Simulation summary

monoclinic In3Se2S (space group Cm), two-dimensional crystal, 1-layer-thick film by DFT (LDA) → theoretical band gap 1.5 eV
orthorhombic ordered Mg0.5Cd0.5ZrNi2In (space group Amm2) by DFT (LDA) → theoretical band gap 0.0 eV
3C-carborundum(1 1 0) slab, 9.2 Å layer with hydrogen surface passivation by HSE06@PBE → theoretical band gap 3.0 eV [lab value: bulk SiC (3C, F-43m): band gap = 2.2 eV (bulk)]
Al3Sn (space group I4/mmm), (100) surface, 4.3 Å film by DFT (PBE) → theoretical band gap 0.0 eV
rhombohedral Nb2CN(10-10) slab (space group R-3m), film 5.4 angstroms in thickness by DFT (PBEsol) → theoretical band gap 0.0 eV
cubic ordered Ba0.5Sr0.5HfO3 (space group Fm-3m) by DFT (PBE) → theoretical band gap 3.6 eV
hexagonal RbBa2PCl2 (space group P-6m2) by DFT (PBE) → theoretical band gap 1.4 eV
InGaP2 (space group P3m1) by DFT (PBEsol) → theoretical band gap 0.5 eV [lab value: InGaP2 (phase not stated): band gap = 1.86 eV (lattice-matched to GaAs; varies with ordering)]